Computed values

When monoclinic CsSe₃Te (space group P2₁/c, monoclinic) is calculated with DD-r²SCANH with spin-orbit coupling, the DD-r2SCANH minimum direct gap minus fundamental gap is 0.23 eV.

We ran DFT-r2SCAN on zircon-type CrO₄Y and found that its formation energy per atom is -2.8 eV/atom.